tetragonal Re2Si (I4/mmm) / r2SCAN (remark: with spin-orbit coupling) / decomposition energy ΔEd (compound minus competing phases): 45 meV per atom
triclinic Pb15Tm8SnSb8O48 (P1) / r2SCANh (remark: with spin-orbit coupling) / decomposition energy ΔEd (compound minus competing phases): 46 meV per atom
tetragonal Ta3Te2 (I4/mmm) / r2SCAN+D4 (remark: with spin-orbit coupling) / decomposition energy ΔEd (compound minus competing phases): 32 meV per atom
monoclinic BiIn3S6 (P21/m) / r2SCAN+rVV10 / decomposition energy ΔEd (compound minus competing phases): 28 meV per atom
monoclinic Ca8Y7Bi8AlSe32 (Cm) / HSEsol (remark: with spin-orbit coupling) / decomposition energy ΔEd (compound minus competing phases): 48 meV per atom
cubic Y15RuAu16 (Fm-3m) / r2SCAN (remark: with spin-orbit coupling) / decomposition energy ΔEd (compound minus competing phases): 98 meV per atom
beta-GaAlO3 / r2SCAN+rVV10 / decomposition energy ΔEd (compound minus competing phases): 31 meV per atom
monoclinic BaPbO2 (C2/c) / vdW-DF-cx (remark: with spin-orbit coupling) / decomposition energy ΔEd (compound minus competing phases): 34 meV per atom